According to r2SCAN+D4, LaZrPt (P4/nmm) has a formation energy of -0.89 eV per atom.
According to r²SCAN, Ti6ON (P-31c) has a formation energy of -1.30 eV per atom.
At the r²SCAN level, ternary skutterudite Ge3Ir2Se3 shows a formation energy of -0.52 eV per atom.
At the r²SCAN level, tetragonal La2CoO4 (I4/mmm) shows a formation energy of -2.94 eV per atom.
According to r²SCAN, Ti4N3 (Pm-3m) has a formation energy of -1.66 eV per atom.
At the r²SCAN level, Ca2BeSi2O7 (P-42_1m) shows a formation energy of -3.24 eV per atom.
At the r²SCAN level, CdPo (cadmium polonide) (F-43m) shows a formation energy of -0.37 eV per atom.
At the HSE06+D3 level, ZrGeTe3 (Pnma) shows a formation energy of -0.61 eV per atom.